{"compound": "SnSb2Te4 on Sb2Te3", "method": "HSE06 with r2SCAN's spin-orbit shift", "calculated lower sheet's gap [eV]": 0.718, "calculated upper sheet's gap [eV]": 0.585}
{"compound": "TaB(010) [Cmcm]/KCl(100) [Fm-3m] interface", "method": "r2SCAN+rVV10", "shortest distance across [Å]": 2.64, "interface dipole [eV]": 2.84}
{"compound": "BiPb on amorphous SiO2", "method": "DFT-r2SCAN", "remark": "a learned potential made the glass", "effective work function [eV]": 3.95, "work function of the parted electrode [eV]": 3.92, "unrelaxed work of separation [J/m²]": 0.059}
{"compound": "F-43m HoNiSb(110) on P21/m ZrS3(001)", "method": "r2SCAN+rVV10 with HSE06 band edges", "remark": "4f levels left out", "valence offset (film less substrate) [eV]": 1.44, "conduction offset (film less substrate) [eV]": -0.115}
{"compound": "a-Ti0.8Ga0.2O1.9 in contact with GaN", "method": "DFT-r2SCAN", "remark": "a learned potential made the glass", "insulator density [g/cm³]": 3.48, "insulator's optical permittivity": 4.27}
{"compound": "BaHfN2(001) [P4/nmm]/ZnSe(100) [F-43m] interface", "method": "r2SCAN+rVV10", "work of separation [J/m²]": 1.28, "shortest distance across [Å]": 1.95, "interface dipole [eV]": -3.14}
{"compound": "ScN(100) [Fm-3m]/MoTe2(0001) [P63/mmc] interface", "method": "r2SCAN+rVV10", "work of separation [J/m²]": 0.543, "shortest distance across [Å]": 3.23, "interface dipole [eV]": -0.384}
{"compound": "CaAgP(0001) [P-62m]/CaZn2P2(0001) [P-3m1] heterojunction, lattice match 2", "method": "r2SCAN+rVV10 with HSE06 band edges", "valence offset (film less substrate) [eV]": 1.55, "conduction offset (film less substrate) [eV]": 0.191}